DFT results

Cs₂RbRhF₆ (R-3, #148) (sheared by +1.5% between the [11-20] and [0001] axes) was studied in HSE, where its calculated E_g^dir equals 4.724 eV.